DFT results

Nb5S8 (space group P312) by r2SCAN+rVV10 → enthalpy of formation -1.33 eV atom⁻¹
monoclinic NpHCl5 (space group C2/c, monoclinic) by r2SCAN+rVV10 → magnetic polarization J 0.19 T
C19H18ClNO (space group P-1) by r2SCAN+rVV10 → average volume of carbon atoms by Bader partitioning 10.5 Å³, average volume of hydrogen atoms by Bader partitioning 5.7 Å³, average volume of oxygen atoms by Bader partitioning 16.0 Å³, average volume of nitrogen atoms by Bader partitioning 13.2 Å³, average volume of chlorine atoms by Bader partitioning 32.7 Å³
Na2Pb3Te4 (space group C2/m) by r2SCAN shifted to the HSE06 gap with spin–orbit coupling → calculated absorption onset relative to the band gap 0.03 eV, direct absorption onset at α = 10 μm⁻¹ 1.63 eV, direct-transition absorption coefficient α(589 nm) 31 per μm, ideal solar cell efficiency for a 0.5 μm thick absorber with direct absorption only 31.3 %
tetragonal ScCoIn5 (space group P4/mmm, tetragonal) by r²SCAN → plasma frequency ωp 4.31 eV, root-mean-square Fermi velocity 6.49 ×10⁵ m/s, ρ0 × λ 17.9 ×10⁻¹⁶ Ω m², ħω_p,min 3.47 eV, ħω_p (max) 4.68 eV, ρ0λ along the best axis 15.5 ×10⁻¹⁶ Ω m²
Rb3Nb2AsSe11 (space group Cc) by r2SCAN+rVV10 → electron effective mass at 8° from [10−1] 0.72 m_0, electron effective mass at 15° from [101] 3.4 m_0, electron effective mass me* along the b direction 6.0 m_0
Li2ScNpSe4 (space group P2/m), 237Np Mössbauer spectrum by r²SCAN → Np IS vs. NpAl2 20 mm/s
monoclinic In3SnBi (space group C2/m, monoclinic) by r2SCAN+rVV10 → real relative permittivity (n² − k²) at 633 nm -35, ε″(633 nm) 22
triclinic Li2SrNpBr8 (space group P-1, triclinic) by r2SCAN+rVV10 → minimum Li–Br interatomic distance 2.49 Å, minimum Np–Br interatomic distance 2.73 Å, minimum Sr–Br interatomic distance 2.99 Å
monoclinic Ag6Zn5Sn (space group P2/m, monoclinic) by r²SCAN → ε″ (interband, 0.5 eV) 97, ε″ (interband, 0.75 eV) 61, ε″ (interband, 1 eV) 41, ε″ (interband, 1.25 eV) 31, ε″ (interband, 1.5 eV) 24, ε″ (interband, 2 eV) 15
trigonal ZrV8W3 (space group P3m1, trigonal) by r²SCAN → calculated band gap with SOC 0.00 eV
monoclinic CsTlVCl6 (space group C2, monoclinic) by r2SCAN+U+rVV10 → average Bader charge of Cs 0.89 e, average Bader charge of Tl 0.78 e, average Bader charge of V 1.94 e, average Bader charge of Cl -0.60 e